Relaxed structures from a DFT study of Ca on Al's site at the threading screw (c-type) dislocation in AlN (P63mc)

They can include metastable forms and reference structures, such as a clean host or a free molecule. Learned potentials proposed many of the starting structures, and made any amorphous part.

The defect in the dipole's cell (Al335CaN336, charge -1), relaxed in r2SCAN:
672
Lattice="17.0646 -18.8737 2.4891 20.2065 18.8737 -2.4891 0 0 9.9566" pbc="T T T"
N 26.644 11.689 -1.419
N 17.378 11.671 -1.333
N 15.842 14.327 -1.326
N 20.459 11.692 -1.207
N 23.551 11.7 -1.237
N 18.912 14.405 -1.109
N 22.007 14.406 -1.054
Al 14.23 9.888 -1.022
Al 26.672 9.885 -0.875
Al 15.802 7.222 -0.819
Al 17.353 9.883 -0.765
Al 15.795 12.541 -0.831
N 20.455 17.11 -0.807
Al 25.112 7.2 -0.746
Al 20.455 9.887 -0.652
Al 23.559 9.893 -0.69
Al 25.118 12.581 -0.677
Al 18.902 7.19 -0.641
Al 22.012 7.187 -0.615
Al 18.898 12.586 -0.628
Al 22.006 12.587 -0.576
Al 17.348 4.505 -0.546
Al 20.454 4.496 -0.453
Al 23.573 4.486 -0.503
Al 17.337 15.279 -0.531
Al 20.451 15.281 -0.398
Al 18.895 1.81 -0.215
Al 22 1.801 -0.202
N 4.92 4.505 -0.109
N 31.206 1.869 -0.029
Al 23.505 -0.9 0.141
Al 1.806 0.886 0.081
Al 4.901 0.883 0.087
Al 35.966 0.889 0.118
N 7.983 4.612 0.097
Al 14.115 -0.917 0.208
Al 32.781 0.944 0.232
N 9.335 2.074 0.176
N 32.857 4.538 0.193
Al 26.543 -0.967 0.285
Al 7.942 0.926 0.251
N 9.6 7.201 0.405
Al 15.768 -3.574 0.503
Al 25.064 -3.614 0.538
Al 6.457 3.594 0.481
N 11.156 9.884 0.547
N 11.067 -4.492 0.604
N 11.16 4.502 0.592
N 29.749 4.556 0.65
N 29.778 -4.505 0.666
Al 29.647 -1.5 0.659
Al 11.064 1.499 0.677
Al 12.665 -3.521 0.831
Al 7.981 6.346 0.81
N 12.711 7.201 0.763
Al 26.596 -6.356 0.899
Al 31.328 3.551 0.873
Al 9.449 3.771 0.885
N 28.19 7.203 0.881
N 14.259 9.896 0.88
Al 28.059 -3.77 0.95
N 12.871 1.963 1.044
N 26.631 9.887 1.024
N 7.978 -4.48 1.056
N 31.486 -1.941 1.071
N 26.564 4.521 1.094
N 14.28 4.554 1.103
N 15.817 7.209 1.082
N 25.07 7.206 1.145
N 17.362 9.897 1.134
N 15.807 12.596 1.064
Al 11.133 -6.277 1.182
N 9.561 -1.733 1.223
Al 11.12 6.302 1.171
N 20.45 9.895 1.249
N 23.535 9.905 1.209
N 25.09 12.601 1.225
Al 9.576 -8.982 1.317
Al 29.737 -6.296 1.267
N 4.902 -4.472 1.344
Al 29.809 6.323 1.282
N 18.902 7.182 1.259
N 21.995 7.182 1.287
Al 12.674 8.996 1.32
N 18.906 12.607 1.272
N 21.995 12.607 1.323
N 28.131 1.838 1.389
N 17.343 4.474 1.353
N 20.44 4.472 1.449
N 23.542 4.465 1.405
N 17.355 15.315 1.362
Al 9.564 -3.615 1.512
N 6.431 -1.773 1.526
Al 28.224 8.992 1.466
Al 14.22 11.69 1.472
N 20.451 15.307 1.5
Al 8.017 -6.296 1.551
Al 31.325 -3.655 1.61
N 34.408 -1.744 1.609
N 25.028 1.743 1.607
N 15.761 1.75 1.59
Al 12.703 3.682 1.564
Al 28.225 3.768 1.559
Al 14.237 6.344 1.58
Al 26.653 6.316 1.646
Al 15.787 9.007 1.623
N 3.353 -1.768 1.664
N 18.865 1.77 1.684
N 21.958 1.766 1.698
Al 25.1 8.994 1.719
Al 17.34 11.688 1.744
Al 26.652 11.657 1.665
Al 15.771 14.385 1.722
Al 17.336 6.297 1.82
Al 18.895 8.988 1.802
Al 22.002 8.988 1.837
Al 23.551 11.689 1.841
Al 6.468 -3.608 1.915
Al 15.771 3.608 1.924
Al 20.447 6.291 1.92
Al 23.56 6.289 1.868
Al 20.445 11.688 1.869
N 17.295 -0.928 2.003
N 20.41 -0.928 2
N 23.507 -0.948 2.049
N 1.807 0.926 1.981
N 4.907 0.93 1.992
N 35.969 0.937 2.012
Al 25.121 3.589 1.977
Al 18.883 14.387 1.967
Al 21.999 14.382 2.023
Al 3.357 -3.598 2.072
N 14.091 -0.972 2.128
N 26.537 -1.048 2.136
N 7.949 0.94 2.115
N 32.793 0.992 2.141
Al 18.882 3.601 2.088
Al 21.994 3.595 2.106
Al 7.885 -0.887 2.223
Al 32.774 -0.92 2.213
Al 10.674 -0.719 2.203
Al 29.339 0.751 2.202
Al 14.131 0.95 2.197
N 18.878 -14.373 2.325
N 18.866 -3.612 2.271
N 21.974 -3.627 2.294
Al 4.894 -0.911 2.333
Al 17.307 0.912 2.349
Al 20.44 17.074 2.265
N 15.762 -14.36 2.411
N 20.426 -6.302 2.448
N 25.076 -3.664 2.44
N 15.752 -3.611 2.398
N 29.509 -0.99 2.385
Al 1.799 -0.907 2.368
Al 35.955 -0.901 2.357
Al 26.382 0.734 2.368
Al 20.412 0.906 2.389
Al 23.483 0.894 2.399
N 10.975 0.997 2.437
N 6.477 3.619 2.386
N 17.327 -11.68 2.51
N 20.432 -11.682 2.485
N 18.878 -8.989 2.523
N 17.321 -6.294 2.498
N 23.536 -6.326 2.545
N 23.525 -11.654 2.607
N 15.777 -8.989 2.633
N 21.98 -8.989 2.558
N 14.22 -11.655 2.686
N 25.099 -9.009 2.741
N 14.214 -6.326 2.695
N 12.638 -3.673 2.736
Al 15.738 -1.763 2.739
Al 18.86 -1.783 2.68
Al 21.958 -1.797 2.706
Al 3.357 1.782 2.67
N 9.555 3.694 2.744
N 8.027 6.322 2.71
N 26.642 -6.344 2.797
N 28.168 -3.708 2.813
Al 6.437 1.784 2.774
Al 34.411 1.782 2.759
N 31.327 3.728 2.767
Al 17.324 -15.29 2.865
Al 20.425 -15.296 2.851
N 12.656 -8.97 2.884
Al 20.42 -4.486 2.927
Al 25.031 -1.834 2.851
Al 14.222 -15.28 3.025
Al 18.88 -12.597 3.03
N 11.099 -11.644 2.98
Al 17.325 -4.476 2.977
Al 23.515 -4.51 3.017
Al 9.493 1.849 3.046
Al 4.911 4.482 2.967
Al 15.783 -12.587 3.128
Al 21.972 -12.591 3.081
Al 17.337 -9.895 3.145
Al 20.426 -9.893 3.111
Al 18.879 -7.186 3.078
Al 21.969 -7.19 3.108
N 11.087 -6.29 3.082
Al 28.11 -1.849 3.115
N 11.161 6.275 3.071
Al 23.513 -9.878 3.229
N 9.538 -8.975 3.216
Al 15.794 -7.197 3.198
N 29.778 -6.283 3.168
Al 14.244 -4.529 3.183
Al 7.979 4.52 3.229
Al 32.915 4.564 3.237
N 29.813 6.422 3.172
N 12.712 8.968 3.221
Al 14.239 -9.876 3.324
Al 25.065 -7.21 3.288
Al 26.592 -4.535 3.298
Al 12.726 -1.952 3.324
Al 31.421 1.99 3.348
N 28.142 4.172 3.307
Al 12.685 -12.564 3.366
N 9.423 -3.719 3.382
N 28.197 9.024 3.363
N 14.267 11.669 3.37
Al 26.634 -9.881 3.479
Al 12.685 -7.186 3.48
N 7.956 -6.322 3.451
N 31.307 -3.524 3.513
N 12.671 3.523 3.461
N 14.252 6.272 3.475
N 26.57 6.442 3.537
Al 9.567 7.189 3.477
N 15.811 8.975 3.521
Al 11.136 -9.872 3.62
Al 28.186 -7.19 3.586
N 25.065 9.032 3.619
Al 11.125 9.883 3.628
N 17.373 11.674 3.64
N 26.634 11.685 3.566
N 15.848 14.366 3.605
Al 11.101 -4.505 3.67
Al 11.075 4.497 3.69
Al 29.82 4.621 3.72
N 17.35 6.269 3.718
N 18.908 8.974 3.701
N 21.997 8.983 3.739
N 23.543 11.713 3.742
Al 9.569 -7.199 3.838
Al 29.701 -4.489 3.755
N 6.427 -3.573 3.824
N 10.962 -1.37 3.803
N 29.767 1.307 3.79
N 15.787 3.565 3.815
N 20.445 6.272 3.82
N 23.538 6.273 3.772
N 20.457 11.691 3.771
N 25.144 3.549 3.896
Al 12.665 7.189 3.854
Al 28.237 7.224 3.929
N 18.914 14.397 3.87
N 22.009 14.41 3.924
N 3.339 -3.569 3.971
N 18.887 3.575 3.987
N 21.991 3.57 4.006
Al 14.228 9.883 3.959
N 7.903 -0.866 4.07
N 32.793 -0.852 4.131
N 14.12 0.869 4.111
Ca 27.778 2.194 4.108
Al 26.662 9.887 4.106
Al 15.795 12.565 4.127
Al 7.966 -4.591 4.172
Al 9.286 -2.053 4.207
N 4.882 -0.876 4.232
N 26.299 0.594 4.2
N 17.296 0.878 4.241
Al 14.199 4.489 4.157
Al 26.64 4.712 4.22
Al 15.778 7.191 4.159
Al 25.067 7.262 4.244
Al 17.343 9.88 4.21
N 20.474 17.109 4.166
Al 31.188 -1.786 4.345
N 1.796 -0.876 4.266
N 35.958 -0.867 4.251
N 20.394 0.876 4.286
N 23.431 0.855 4.295
Al 12.453 1.767 4.268
Al 18.889 7.186 4.335
Al 20.447 9.886 4.325
Al 23.543 9.914 4.291
Al 18.897 12.581 4.35
Al 25.116 12.588 4.302
Al 4.899 -4.5 4.423
Al 17.317 4.496 4.429
Al 21.998 7.188 4.364
Al 22.001 12.593 4.403
Al 17.347 15.27 4.447
Al 20.442 4.497 4.524
Al 23.574 4.483 4.464
N 15.801 -1.819 4.633
N 18.881 -1.814 4.578
N 21.978 -1.832 4.604
Al 34.36 -1.79 4.637
N 3.389 1.81 4.569
Al 15.701 1.806 4.61
Al 20.455 15.28 4.577
N 25.081 -1.913 4.749
Al 3.345 -1.806 4.748
Al 6.431 -1.807 4.663
N 6.524 1.807 4.675
N 34.483 1.846 4.652
N 17.325 -15.255 4.764
N 20.433 -15.263 4.752
N 20.43 -4.509 4.827
Al 25.001 1.722 4.771
Al 18.846 1.809 4.756
Al 21.936 1.807 4.794
N 14.217 -15.237 4.919
N 18.885 -12.577 4.93
N 17.329 -4.503 4.875
N 23.538 -4.543 4.919
N 9.707 1.853 4.904
N 4.945 4.495 4.869
N 15.778 -12.563 5.027
N 21.99 -12.575 4.982
N 17.336 -9.89 5.044
N 20.436 -9.89 5.012
N 18.882 -7.197 4.978
N 21.985 -7.205 5.008
N 28.294 -1.883 4.987
N 23.542 -9.885 5.128
N 15.793 -7.215 5.096
N 14.269 -4.6 5.078
Al 17.343 -0.88 5.076
Al 20.432 -0.889 5.078
Al 23.537 -0.914 5.124
Al 1.828 0.887 5.059
Al 4.939 0.88 5.076
Al 36.009 0.894 5.087
N 8.062 4.51 5.12
N 32.931 4.656 5.135
Al 17.32 -17.086 5.167
N 14.226 -9.855 5.222
N 25.104 -7.221 5.185
N 26.672 -4.552 5.188
N 12.91 -2.065 5.157
Al 26.68 -0.973 5.25
Al 14.304 -0.92 5.235
Al 8.133 0.92 5.179
N 31.618 2.143 5.179
N 12.683 -12.503 5.256
Al 32.973 0.976 5.275
Al 18.88 -14.394 5.404
N 26.67 -9.896 5.378
N 12.66 -7.177 5.381
Al 18.887 -3.579 5.351
Al 21.984 -3.596 5.372
N 9.613 7.187 5.374
Al 15.784 -14.385 5.492
N 11.119 -9.833 5.518
N 28.237 -7.215 5.485
Al 20.433 -6.284 5.528
Al 15.794 -3.588 5.465
Al 25.078 -3.636 5.542
Al 6.482 3.576 5.475
N 11.158 9.872 5.526
Al 17.343 -11.692 5.59
Al 20.43 -11.692 5.564
Al 18.888 -8.986 5.601
Al 21.976 -8.987 5.641
Al 17.345 -6.281 5.573
Al 23.528 -6.305 5.631
N 11.09 -4.487 5.569
N 29.813 -4.52 5.648
Al 29.849 1.483 5.622
N 11.181 4.498 5.583
N 29.745 4.515 5.641
Al 23.516 -11.677 5.696
Al 15.808 -8.991 5.714
N 9.541 -7.179 5.737
Al 11.181 -1.496 5.655
Al 14.258 -11.655 5.759
Al 25.081 -8.999 5.82
Al 14.277 -6.333 5.789
Al 9.584 3.524 5.807
Al 8.021 6.289 5.781
N 12.708 7.186 5.75
N 28.194 7.219 5.838
Al 26.637 -6.314 5.871
Al 12.801 -3.762 5.865
Al 28.195 -3.559 5.865
Al 31.456 3.79 5.922
N 14.263 9.876 5.858
Al 12.7 -8.964 5.964
N 9.372 -1.954 6.019
N 14.269 4.485 6.04
N 26.645 9.908 6.007
N 15.848 12.536 6.028
Al 11.179 -11.618 6.082
Al 11.134 -6.289 6.146
N 7.966 -4.542 6.076
N 26.629 4.553 6.138
N 15.812 7.186 6.054
N 25.076 7.22 6.141
N 17.371 9.871 6.109
N 31.377 -1.802 6.241
N 12.682 1.738 6.207
N 28.021 1.883 6.222
Al 11.117 6.281 6.161
Al 29.785 6.307 6.236
N 18.906 7.175 6.236
N 20.456 9.891 6.227
N 23.541 9.912 6.191
N 25.103 12.613 6.202
Al 9.584 -8.974 6.291
Al 29.736 -6.291 6.258
N 4.9 -4.463 6.322
N 17.345 4.476 6.331
N 21.998 7.183 6.266
Al 12.676 8.983 6.299
N 18.918 12.594 6.252
N 22.005 12.608 6.303
N 20.449 4.471 6.425
N 23.551 4.467 6.364
Al 28.234 9 6.439
Al 14.237 11.669 6.439
N 17.383 15.296 6.357
Al 9.543 -3.674 6.54
N 34.463 -1.773 6.54
N 15.811 1.778 6.514
Al 12.683 3.618 6.495
Al 14.232 6.299 6.534
N 20.471 15.305 6.477
Al 8.011 -6.333 6.553
Al 31.321 -3.654 6.556
N 3.37 -1.763 6.649
N 6.48 -1.742 6.559
Al 28.184 3.623 6.638
Al 26.668 6.347 6.632
Al 15.789 8.987 6.596
Al 26.677 11.69 6.642
N 25.079 1.732 6.653
N 18.884 1.772 6.658
N 21.978 1.767 6.692
Al 25.11 9.011 6.703
Al 17.363 11.653 6.723
Al 15.844 14.283 6.727
Al 17.339 6.295 6.798
Al 23.563 6.288 6.843
Al 18.903 8.978 6.781
Al 22.008 8.988 6.816
Al 20.458 11.683 6.849
Al 23.564 11.696 6.82
Al 6.474 -3.601 6.894
Al 15.779 3.612 6.901
Al 25.123 3.587 6.944
Al 20.452 6.289 6.899
Al 18.912 14.375 6.948
N 17.34 -0.927 6.982
N 20.437 -0.927 6.979
N 23.546 -0.945 7.019
N 1.837 0.928 6.959
N 4.952 0.932 6.971
N 36.02 0.938 6.99
Al 22.017 14.383 7.001
N 17.348 -17.054 7.064
Al 3.361 -3.594 7.054
N 14.297 -0.936 7.1
Al 30.174 -0.804 7.13
N 8.157 0.979 7.1
N 33.01 0.953 7.125
Al 18.892 3.602 7.062
Al 22.008 3.597 7.088
N 26.738 -1.016 7.18
Al 8.111 -0.943 7.169
Al 32.996 -0.87 7.229
Al 11.575 0.717 7.187
Al 14.361 0.89 7.21
Al 26.756 0.912 7.23
Al 20.474 17.072 7.248
N 18.893 -14.373 7.304
N 18.883 -3.612 7.252
N 21.99 -3.625 7.272
Al 1.818 -0.905 7.346
Al 4.932 -0.907 7.316
Al 35.993 -0.901 7.332
Al 17.347 0.914 7.324
N 30.089 0.903 7.304
N 15.785 -14.351 7.391
N 20.436 -6.304 7.427
N 25.102 -3.656 7.434
N 15.775 -3.614 7.371
N 11.269 -0.998 7.419
Al 20.435 0.907 7.368
Al 23.541 0.894 7.372
N 6.498 3.616 7.371
N 17.338 -11.675 7.489
N 20.444 -11.686 7.464
N 18.886 -8.99 7.501
N 21.991 -8.998 7.539
N 17.332 -6.296 7.474
N 23.545 -6.323 7.529
N 23.55 -11.686 7.591
N 15.787 -8.977 7.613
Al 3.385 1.783 7.645
N 14.244 -11.619 7.66
N 25.104 -9.018 7.717
N 14.231 -6.312 7.69
N 12.696 -3.688 7.725
Al 18.888 -1.782 7.662
Al 21.988 -1.793 7.678
Al 6.51 1.767 7.709
N 9.612 3.678 7.712
N 8.04 6.332 7.673
Al 17.338 -15.288 7.844
Al 20.441 -15.297 7.829
N 26.655 -6.363 7.761
N 28.221 -3.722 7.761
Al 15.809 -1.78 7.76
Al 25.102 -1.8 7.763
Al 34.488 1.803 7.781
N 31.347 3.701 7.785
N 12.66 -8.96 7.865
Al 20.433 -4.486 7.905
Al 4.922 4.476 7.948
Al 14.238 -15.261 7.986
Al 18.889 -12.597 8.009
N 11.112 -11.634 7.988
N 11.092 -6.265 8.048
Al 17.34 -4.481 7.952
Al 23.528 -4.501 7.999
Al 12.754 -1.845 8.03
Al 15.793 -12.577 8.103
Al 21.984 -12.601 8.063
Al 17.343 -9.891 8.126
Al 20.433 -9.896 8.091
Al 18.887 -7.187 8.057
Al 21.977 -7.194 8.087
Al 31.404 1.834 8.051
N 11.165 6.297 8.062
N 29.745 6.301 8.136
Al 23.525 -9.898 8.205
N 9.545 -8.954 8.194
Al 15.805 -7.19 8.186
N 29.782 -6.312 8.16
Al 26.619 -4.557 8.23
Al 14.273 -4.513 8.211
Al 8.007 4.534 8.158
N 12.714 8.981 8.198
Al 14.25 -9.855 8.306
Al 25.073 -7.218 8.259
Al 28.118 -1.982 8.312
Al 9.522 1.957 8.3
Al 32.923 4.528 8.262
N 28.198 8.99 8.342
N 14.267 11.671 8.34
Al 12.726 -12.505 8.363
N 7.998 -6.263 8.448
N 31.449 -3.742 8.425
N 9.576 -3.517 8.437
N 12.825 3.724 8.364
N 14.292 6.328 8.435
Al 26.636 -9.896 8.455
Al 12.688 -7.176 8.455
N 26.642 6.3 8.524
Al 9.568 7.193 8.46
N 15.822 8.994 8.497
Al 11.134 -9.86 8.605
Al 28.188 -7.204 8.57
N 28.196 3.56 8.553
Al 11.147 4.511 8.649
N 25.092 8.994 8.598
Al 11.123 9.881 8.605
Al 11.174 -4.489 8.668
Al 29.764 -4.51 8.721
Al 29.826 4.51 8.731
N 17.363 6.278 8.7
N 23.548 6.266 8.744
N 18.915 8.974 8.682
N 22.004 8.981 8.716
Al 9.586 -7.179 8.828
N 6.46 -3.557 8.785
N 29.89 -1.417 8.764
N 11.285 1.373 8.784
N 15.819 3.578 8.811
N 25.089 3.552 8.84
N 20.456 6.272 8.799
Al 12.681 7.205 8.82
Al 28.237 7.193 8.938
N 3.36 -3.568 8.952
N 18.907 3.574 8.962
N 22.001 3.571 8.988
Al 8.048 -4.482 9.13
N 8.121 -0.862 9.084
N 32.974 -0.866 9.078
N 14.341 0.871 9.056
Al 31.578 -2.042 9.211
Al 9.788 -1.761 9.239
N 1.823 -0.877 9.245
N 4.939 -0.874 9.209
N 36.004 -0.871 9.232
N 26.707 0.834 9.177
N 17.36 0.879 9.223
Al 12.959 2.058 9.189
Al 26.652 4.518 9.192
Al 14.281 4.595 9.156
N 20.44 0.875 9.265
N 23.541 0.859 9.264
Al 4.931 -4.488 9.398
Al 28.223 1.862 9.448
N 3.36 1.812 9.543
Al 6.538 -1.8 9.58
N 18.856 -1.811 9.561
N 21.96 -1.824 9.578
N 6.445 1.824 9.604
N 17.337 -15.254 9.745
N 20.446 -15.261 9.728
N 25.029 -1.854 9.654
Al 3.383 -1.803 9.719
N 15.724 -1.804 9.661
Al 34.446 -1.8 9.668
Al 15.812 1.812 9.652
Al 25.133 1.783 9.65
N 34.397 1.828 9.68
N 20.418 -4.505 9.805
N 14.23 -15.234 9.891
N 18.885 -12.574 9.909
N 17.303 -4.496 9.854
N 23.524 -4.529 9.896
N 12.542 -1.848 9.888
N 15.776 -12.557 10.003
N 21.993 -12.58 9.962
N 17.326 -9.881 10.025
N 20.432 -9.888 9.99
N 18.871 -7.191 9.957
N 21.977 -7.202 9.985
Al 17.35 -17.084 10.149
N 23.535 -9.891 10.102
N 15.766 -7.188 10.083
N 26.595 -4.635 10.126
N 14.188 -4.505 10.101
N 27.932 -2.109 10.129
Al 17.307 -0.878 10.066
Al 20.416 -0.888 10.057
N 14.215 -9.859 10.204
N 25.08 -7.244 10.157
N 12.677 -12.532 10.26
Al 18.87 -3.578 10.329
Al 18.889 -14.392 10.382
N 26.666 -9.895 10.357
N 12.639 -7.181 10.352
Al 21.97 -3.59 10.35
Al 15.791 -14.377 10.465
Al 20.432 -11.692 10.542
N 11.097 -9.865 10.5
N 28.221 -7.215 10.472
Al 20.425 -6.281 10.506
Al 17.339 -11.686 10.568
Al 18.882 -8.983 10.58
Al 21.973 -8.986 10.616
Al 17.331 -6.274 10.556
Al 23.521 -6.301 10.602
Al 14.25 -11.661 10.748
Al 23.519 -11.68 10.665
Al 15.792 -8.978 10.694
N 9.542 -7.182 10.725
Al 25.069 -9.011 10.798
Al 14.231 -6.285 10.762
Al 12.683 -8.973 10.942
Al 11.133 -11.669 11.042
N 17.317 -17.057 12.049
